[r2SCAN ΔSCF on HSE06+D3(BJ) geometries] a-HfO2/ML-WSe2, Se atom (bonded to 3 W at 2.52 to 2.53 Å; 3.0 Å from the defect's centre; 1.5 Å into the monolayer WSe2 from the interface) at an O dangling bond (backed by one Hf) (charge -1; 1.0 Å into the amorphous HfO2 from the interface) in a stack (remark: atoms' shifts narrowly missed their lab check; one small model of the interface): core-level Se 3d binding-energy shift (relative to the mean line inside the monolayer WSe2 without the defect) = -0.31 eV